Simulation summary

BaCdO₂ [R3̄m] by SevenNet-l3i5 (machine-learned potential) → formation enthalpy -1.69 eV atom⁻¹
CrTiCN [R3m], 7.5 GPa by GGA-PBEsol → magnetic moment 0.21 μB per atom
Ba₂CoGa [R3m] by PBEsol+DMFT → largest lasting magnetic moment of any d shell in the paramagnetic regime 0.365 Bohr magnetons, maximum instantaneous local moment of a d shell 1.449 Bohr magnetons, m*/m_band 1.270
ScO2 [P-1] by r2SCAN+D3(BJ) → N(E) within ~0.2 eV of E_F 0.311 states/eV per atom